{"compound": "RbBrCl₂", "space_group": "R3̄m, no. 166", "system": "biaxial ε∥ = +1%, (0001) plane", "method": "r2SCAN meta-GGA", "remark": "doubtful", "hole mass (harmonic mean over directions) [m_e]": 2.058}
{"compound": "C₁₂H₁₄N₄O₆Zn", "space_group": "P1̄, no. 2", "system": "2 GPa", "method": "DFT-LDA", "remark": "doubtful", "hole mass (harmonic mean over directions) [m_e]": 2.411}
{"compound": "LaMoN₃", "space_group": "P2₁/m, no. 11", "system": "biaxial ε∥ = +1%, (001) plane", "method": "r2SCAN meta-GGA", "remark": "doubtful", "hole mass (harmonic mean over directions) [m_e]": 1.083}
{"compound": "HfS3", "space_group": "P21/m", "system": "-1.5% uniaxial strain along [100]", "method": "GLLB-SC", "hole mass (harmonic mean over directions) [m_e]": 0.760}
{"compound": "C₇H₁₀O₅", "space_group": "P2₁, no. 4", "system": "6 GPa", "method": "HSE06+D3(BJ)", "remark": "doubtful", "hole mass (harmonic mean over directions) [m_e]": 5.529}
{"compound": "Ge₂H₁₂B₂N₂", "space_group": "P2₁/c, no. 14", "system": "2 GPa", "method": "rVV10", "hole mass (harmonic mean over directions) [m_e]": 1.239}
{"compound": "ordered In₀.₇₅Al₀.₂₅P₀.₅Sb₀.₅", "space_group": "Amm2, no. 38", "method": "SCAN", "remark": "doubtful: the gap is so narrow that the bands may be inverted", "hole mass (harmonic mean over directions) [m_e]": 0.258}
{"compound": "AsOF", "space_group": "Cc, no. 9", "system": "+3% equibiaxial strain in (100), other strain components zero", "method": "r²SCAN+D3(BJ)", "hole mass (harmonic mean over directions) [m_e]": 1.778, "energy relative to the unstrained cell [meV/atom]": 4.023, "mean in-plane stress, positive in tension [GPa]": 1.209}